First-principles data

At the r2SCAN+rVV10 level, R-3 NiTiO3(0001) on F-43m ZnTe(111)B shows a separation work of 1.09 J/m², a shortest interatomic distance across the interface of 1.99 Å and a dipole potential step across the interface of -1.12 eV. According to r2SCAN+rVV10, Co(0001) bonded to B-type pentoxide-type Ta$_2$O$_5$(100) (remark: this method failed a lab check: a work of adhesion's change between two substrates) has an ideal work of separation (W$_{sep}$) of 1.22 J/m², a work of adhesion W$_{ad}$ (at most 2γ_metal) of 1.22 J/m² and a Young contact angle θ$_Y$ of 121 °. According to r2SCAN with HSE06 band edges, the Si(001)–LaZn$_4$ interface (remark: this method failed its lab check) has a Schottky barrier height for electrons of 0.36 eV and a Schottky barrier height for holes of 0.76 eV. At the HSE06 + SOC level, the GaN–Al$_{0.4375}$Ga$_{0.5625}$N heterointerface on a (10−10) GaN substrate shows an electron barrier from GaN into Al$_{0.4375}$Ga$_{0.5625}$N of 0.424 eV, a theoretical band gap of GaN of 3.222 eV and a theoretical band gap of Al$_{0.4375}$Ga$_{0.5625}$N of 3.911 eV. At the r2SCAN+rVV10 with HSE06 band edges level, P63/mmc NbSe2(0001) on C2/c Ta2O5(111) (remark: this method failed a lab check: a barrier's change between two metals on one substrate) shows a Schottky barrier height for electrons of 2.36 eV and a Schottky barrier height for holes of 2.33 eV. According to r2SCAN+rVV10, Fm-3m TaN(100) on an I4/mmm SnF$_4$(001) substrate (remark: this method failed a lab check: work of separation) has a separation work of 2.12 J/m². According to r2SCAN+rVV10, P6/mmm AlB$_2$(0001) on a Fm-3m Li$_2$Te(111) substrate has a shortest interatomic distance across the interface of 2.42 Å and a dipole potential step across the interface of 1.59 eV. According to r2SCAN+rVV10 with HSE06 band edges, a film of P6$_3$mc MgTe(10-10) on Fm-3m SrO(100) has a hole barrier from MgTe into SrO of 1.58 eV and an electron barrier from SrO into MgTe of -0.08 eV. At the HSE06 + SOC level, the In$_{0.3125}$Al$_{0.6875}$P–AlP heterointerface on a (001) GaAs$_{0.1875}$P$_{0.8125}$ substrate shows an electron barrier from In$_{0.3125}$Al$_{0.6875}$P into AlP of -0.139 eV, a hole barrier from In$_{0.3125}$Al$_{0.6875}$P into AlP of 0.315 eV, a theoretical band gap of In$_{0.3125}$Al$_{0.6875}$P of 2.053 eV and a theoretical band gap of AlP of 2.229 eV. At the r2SCAN+rVV10 level, CuZn(110) bonded to B-type pentoxide-type Nb$_2$O$_5$(111) shows an equilibrium interface separation d$_{eq}$ of 1.75 Å. At the HSE06 with r2SCAN's spin-orbit shift level, a WSeTe/Mo$_{0.25}$W$_{0.75}$S$_2$ van der Waals heterostructure shows a theoretical band gap of Mo$_{0.25}$W$_{0.75}$S$_2$ of 2.048 eV and a theoretical band gap of WSeTe of 1.493 eV. At the HSE06 + SOC level, the In$_{0.3125}$Al$_{0.375}$Ga$_{0.3125}$As$_{0.4375}$P$_{0.5625}$–Al$_{0.1875}$Ga$_{0.8125}$As$_{0.6875}$P$_{0.3125}$ heterointerface on a (001) GaAs substrate shows an electron barrier from In$_{0.3125}$Al$_{0.375}$Ga$_{0.3125}$As$_{0.4375}$P$_{0.5625}$ into Al$_{0.1875}$Ga$_{0.8125}$As$_{0.6875}$P$_{0.3125}$ of 0.016 eV, a hole barrier from In$_{0.3125}$Al$_{0.375}$Ga$_{0.3125}$As$_{0.4375}$P$_{0.5625}$ into Al$_{0.1875}$Ga$_{0.8125}$As$_{0.6875}$P$_{0.3125}$ of -0.217 eV, a theoretical band gap of In$_{0.3125}$Al$_{0.375}$Ga$_{0.3125}$As$_{0.4375}$P$_{0.5625}$ of 1.977 eV and a theoretical band gap of Al$_{0.1875}$Ga$_{0.8125}$As$_{0.6875}$P$_{0.3125}$ of 1.776 eV.